Simulation summary

Calculations on Ti(SeO3)2 (space group P21/c) (at 300 K) with DFT (r2SCAN) yield a phononic part of the thermal conductivity of 1.5 W/(m·K), an isotopically pure lattice thermal conductivity of 1.5 W/(m·K), a phonon thermal conductivity for a grain size of 100 nm of 1.4 W/(m·K), a lattice thermal diffusivity (D_lat) of 0.66 mm²/s, a volumetric heat capacity at constant volume of 2.20 MJ/(m³ K) and a heat-capacity-weighted mean anharmonic linewidth relative to frequency (%) of 5.3.

Calculations on α-dirubidium telluride (space group Pnma) (calculated at 300 K) with r2SCAN+rVV10 yield a phononic part of the thermal conductivity of 0.45 W/(m·K), an isotopically pure lattice thermal conductivity of 0.45 W/(m·K), a phonon thermal conductivity for a grain size of 100 nm of 0.41 W/(m·K), a lattice thermal diffusivity (D_lat) of 0.50 mm²/s, a volumetric heat capacity at constant volume of 0.91 MJ/(m³ K) and a heat-capacity-weighted mean anharmonic linewidth relative to frequency (%) of 5.5.